Calculated properties

bixbyite In2O3, Al substitutional on In (AlIn), charge +1, spin 1/2, on the In site with 6 O at a mean 2.19 Å, about C2 symmetry, nucleus: In with 6 O at 2.12 to 2.24 Å, 5.1 Å from the atom with the most spin, mean of 2 alike by HSE (remark: the isotropic part lacks core polarization) → A_iso(¹¹⁵In) -8.37 MHz, anisotropic ¹¹⁵In hyperfine interaction constant b (A∥ = a + 2b) 0.37 MHz
GaAs, Fe interstitial (Fe_i), neutral defect with 2 unpaired electrons by HSE → radial distance R of the 4 nearest Ga atoms from Fe 2.50 Å, harmonic iron–gallium stretch constant for the 4 closest gallium atoms 2.5 eV/Å², radial distance R of the 6 nearest As atoms from Fe 2.85 Å, harmonic iron–arsenic stretch constant for the 6 closest arsenic atoms 1.1 eV/Å²